Computed values

DFT-PBE run on Au2CuIn (space group P4/mmm), neutral In vacancy, under +1% of biaxial strain in the (001) plane, 32-atom cell finished: density of states within about 0.4 eV of the Fermi level = 0.319 states/eV per atom
DFT (LDA) run on AlAsInSb (space group P3m1) finished: density of states within about 0.4 eV of the Fermi level = 0.080 states/eV per atom
DFT-PBE run on CoPd3 (space group Pm-3m), neutral Co-on-Pd antisite, 32-atom cell finished: density of states within about 0.4 eV of the Fermi level = 1.415 states/eV per atom, spin polarisation near the Fermi level = -64.68 %, net spin moment of the cell = 25.75 μB, largest spin moment on one atom = 2.057 μB
DFT-r2SCAN run on ordered TiSi0.75Ge0.25 (space group Fmmm) finished: density of states within about 0.4 eV of the Fermi level = 0.565 states/eV per atom
DFT-PBEsol run on pyrite IrS2 (remark: doubtful) finished: density of states within about 0.4 eV of the Fermi level = 0.667 states/eV per atom
SCAN run on Au5Sb (space group R32) finished: density of states within about 0.4 eV of the Fermi level = 0.275 states/eV per atom
SCAN run on MoNbSe4, Ga at the Nb position in a sheet, 16.7% Ga (remark: doubtful) finished: density of states within about 0.4 eV of the Fermi level = 0.392 states/eV per atom
DFT-r2SCAN run on B4C2Nb3Ta3 (space group P-3m1), P at the C position, 1 in 6 finished: density of states within about 0.4 eV of the Fermi level = 0.280 states/eV per atom
DFT-r2SCAN run on hexagonal close-packed Y, neutral H at an interstitial site, 36-atom cell finished: density of states within about 0.4 eV of the Fermi level = 1.558 states/eV per atom
DFT-PBEsol run on CN3Ti4 (space group Cmmm), neutral O at an interstitial site, 32-atom cell finished: density of states within about 0.4 eV of the Fermi level = 0.331 states/eV per atom
DFT-PBEsol run on C3Mo2SiZr2 (space group P63mc), Al at the Si position, 16.7% Al finished: density of states within about 0.4 eV of the Fermi level = 0.353 states/eV per atom
rSCAN run on S4SnTa, sheet finished: density of states within about 0.4 eV of the Fermi level = 0.326 states/eV per atom
DFT-PBE run on NNb2Si (space group P4/mmm) finished: density of states within about 0.4 eV of the Fermi level = 0.599 states/eV per atom
DFT-PBE run on In4PbSn3 (space group I-42m), Bi at the Pb position, 1 in 4 finished: density of states within about 0.4 eV of the Fermi level = 0.520 states/eV per atom
DFT-PBE run on Al3CuNi (space group P3m1) finished: density of states within about 0.4 eV of the Fermi level = 0.210 states/eV per atom
DFT-PBE run on zeta′-Au5Sn, Cd at the Sn position, 1 in 4 (remark: doubtful) finished: density of states within about 0.4 eV of the Fermi level = 0.318 states/eV per atom